Calculated properties

Calculations on K2Sb4O11 (No. 12) with r2SCANh yield a formation enthalpy of -1.66 eV per atom. Calculations on YAlTeO6 (No. 163) (temperature: 300) with Boltzmann equation in the hybrid HSE06 yield an average κL at 300 K (HSE06, BTE) of 11.69 W/(m·K), a smallest principal value of the HSE06 BTE lattice thermal conductivity tensor at 300 K of 9.67 W/(m·K), a ratio of κL along the most conductive direction to that along the least conductive at 300 K (Boltzmann transport, HSE06) of 1.31, a phonon ⟨Γ/ω⟩ at 300 K (HSE06, BTE) of 0.90 % and an off-diagonal share of the lattice thermal conductivity at 300 K in an HSE06 BTE calculation of 2.66 %. With r2SCAN meta-GGA, we obtain for the (301) surface of CaMg4Sn2 (No. 136) a work function of 3.53 eV. With r2SCAN meta-GGA, we obtain for the (10-10) surface of La6ZnSi2 (P-62m) a surface formation energy of 0.82 J/m². Calculations on the (110) surface of Nd(HCO2)(SO4)·H2O (No. 76) with r2SCAN+rVV10 (remark: 4f levels left out) yield a valence band maximum below the vacuum level of 7.27 eV. With r2SCAN+U, we obtain for Mg2V4O9 (No. 2) a shear elastic modulus of 97 GPa and a Young modulus of 251 GPa. Calculations on Y3SbSe2 (No. 164) (spin-orbit: if heavy) with Eliashberg theory (on r2SCAN's linear response, with PBEsol's spin-orbit correction) yield an isotropic Eliashberg Tc of 1.2 K, an anisotropic Migdal–Eliashberg critical temperature Tc (r²SCAN, SOC-corrected where applicable) of 1.5 K, an EPC constant λ of 0.53, a logarithmic moment ω_log of the Eliashberg spectral function at the r2SCAN level, after any spin-orbit correction of 12.3 meV, a r2SCAN electronic specific heat coefficient γ, including any spin-orbit correction of 9.40 mJ/(mol K²) and a clean-limit London penetration depth (r2SCAN, with any spin-orbit correction) of 58 nm. Calculations on La3Ir (No. 62) with r2SCAN meta-GGA yield a formation enthalpy of -0.54 eV per atom. With Boltzmann equation in r2SCAN, with Bi's mass set to 52.2, we obtain for GdBiTe (No. 129) (temperature: 300, grain: 50, mass of: Bi, mass: 52.2) (remark: without scattering by electrons or spins; metallic, and in good metals electrons carry most of the heat; the lattice part leaves out scattering by electrons, so may be too high) a phonon thermal conductivity along the b axis at T = 300 K from r²SCAN Boltzmann transport calculations with the mass of one atomic species modified of 8.38 W/(m·K), a c-axis lattice thermal conductivity at 300 K from the Boltzmann transport equation in r2SCAN with the atomic mass of one element altered of 1.85 W/(m·K) and an orientationally averaged lattice thermal conductivity κ_lat with boundary scattering in 50 nm grains and the mass of one element changed (r²SCAN-BTE, T = 300 K) of 4.66 W/(m·K). Calculations on Sc2TiO5 (No. 36) with a fit to the RPA's screening (on r2SCAN's bands) yield a reciprocal screening length of 1.39 Å⁻¹. With r2SCAN+rVV10, we obtain for MgBe2As2 (P-3m1) a calculated E_gap of 0.83 eV. With r2SCAN+rVV10, we obtain for YBiTe (Pnma) a formation enthalpy of -1.17 eV per atom. With the bands' velocities (r2SCAN, with PBEsol's spin-orbit correction), we obtain for MgHf3O (No. 63) an unscreened plasma frequency (r2SCAN, spin-orbit corrected where applicable) of 3.10 eV. Calculations on Y4ZrN5 (No. 87) with phonons alone in r2SCAN, at 300 K yield a r2SCAN electron mean free path at 300 K, including any spin-orbit correction of 10.8 nm and a ρph(300 K) of 23.08 μΩ cm. With r2SCAN+U, we obtain for the (100) surface of TlMoF4 (C2/c) a valence band maximum below the vacuum level of 5.22 eV. With r2SCAN meta-GGA, we obtain for MnPdCr4S8 (No. 216) a maximum on-site magnetic moment of 4.05 Bohr magnetons, a net magnetization of 0.69 T, a modulus of the electron spin polarization P(EF) of 100 % and an E(lowest non-FM order) − E(FM) of 29 meV per magnetic atom. Calculations on SrZnOTe (No. 186) with r2SCAN meta-GGA yield a formation enthalpy of -1.83 eV per atom. With r2SCAN meta-GGA, we obtain for the (230) surface of CdIn2GeN4 (No. 31) a surface formation energy of 1.50 J/m². Calculations on the (11-22) surface of Lu2CoAl3 (No. 194) with r2SCAN meta-GGA yield a surface formation energy of 1.56 J/m². Calculations on Hf2Cr2C3 (C2/m) (no spin) with r2SCAN meta-GGA yield a shear elastic modulus of 146 GPa and a Young modulus of 360 GPa. With G0W0@PBEsol, we obtain for hexagonal Fe3Sn an electron lifetime at 2 eV (G0W0 on PBEsol) of 2.5 fs, an electron inelastic mean free path at 2 eV (G0W0 on top of PBEsol) of 0.9 nm, an electron inelastic mean free path at 5 eV (G0W0 on top of PBEsol) of 1.0 nm, a PBEsol+G0W0 quasiparticle lifetime of holes 2 eV below the Fermi level of 3.3 fs, a PBEsol+G₀W₀ inelastic mean free path (IMFP) of 2 eV holes of 0.4 nm and a λ_maj/λ_min for 2 eV electrons (G0W0/PBEsol) of 10.8. With r2SCAN+rVV10, we obtain for Cd2SnSiP4 (No. 82) an aa component of the lattice thermal conductivity tensor at 300 K (BTE with r2SCAN force constants) of 12.70 W/(m·K), a κL along b at 300 K (r2SCAN, phonon BTE) of 12.70 W/(m·K), a c-axis lattice thermal conductivity at 300 K from the Boltzmann transport equation with r2SCAN of 10.72 W/(m·K), a thermal-conductivity-weighted median phonon mean free path at 300 K from r2SCAN BTE calculations of 417.8 nm, a r2SCAN-BTE orientationally averaged lattice thermal conductivity at 300 K in the isotopically pure limit of 12.41 W/(m·K) and a four-phonon scattering fraction for heat-carrying modes at 300 K from the Boltzmann transport equation with r2SCAN of 12.0 %. With r2SCAN+rVV10, we obtain for MgHg4Se5 (I-4) a calculated E_gap of 0.10 eV. Calculations on Ba4FeIrO8 (No. 65) with r2SCAN meta-GGA yield a maximum on-site magnetic moment of 3.79 Bohr magnetons, a net magnetization of 0.00 T and an E(lowest non-FM order) − E(FM) of -4 meV per magnetic atom. Calculations on PrZn5 (P6/mmm) with r2SCAN meta-GGA yield a volume of 17.4 Å³/atom. Calculations on Ba2CoGe2O7 (P-421m) with r2SCAN+U yield a calculated E_gap of 2.85 eV. With r2SCAN meta-GGA, we obtain for Sc6As3Se2 (No. 12) a shear elastic modulus of 50 GPa and a Young modulus of 122 GPa. With an index that was given by hand, we obtain for BaGdMo2N5 (No. 123) (gap: HSE06) (remark: with an index that was given by hand) a mask-induced best-focus difference between two pitches of 15.6 nm, a thickness for OD 3 at 193 nm of 92 nm, a photomask dense-line image contrast of 95.5 %, a film refractive index at 193 nm of 0.90 and a film k at 193 nm of 1.23. Calculations on the (121) surface of BaAuSn (No. 44) with r2SCAN meta-GGA (remark: perhaps lowered by a distortion) yield a surface formation energy of 0.55 J/m². With HSE06 with independent particles, at long wavelengths, we obtain for Sr2TmTaO6 (No. 44) a zero-frequency IPA birefringence from the HSE06 band structure of 0.002 and a static refractive index (HSE06, independent-particle approximation) of 1.92. With Boltzmann equation in r2SCAN+rVV10, we obtain for wurtzite-stannite Li2CdGeS4 a fractional contribution of intermode tunnelling to κph at T = 300 K from the phonon Boltzmann equation in r2SCAN of 2.56 %, a r2SCAN+rVV10 anisotropy ratio (max/min) of the lattice thermal conductivity at 300 K of 1.86, a κ_lat along the lowest-conductivity axis (T = 300 K, r2SCAN+rVV10) of 3.31 W/(m·K), a mean relative phonon linewidth at 300 K (dispersion-corrected r2SCAN) of 1.3 % and an average κL at 300 K (BTE, r2SCAN) of 4.77 W/(m·K). When ZnS (phase not stated) is measured, the Young's modulus is 75 GPa (single crystal). When ZnS (sphalerite, F-43m) is measured, the shear modulus is 32.3 GPa. With r2SCAN meta-GGA, we obtain for 4H-zinc sulphide a shear elastic modulus of 36 GPa and a Young modulus of 93 GPa.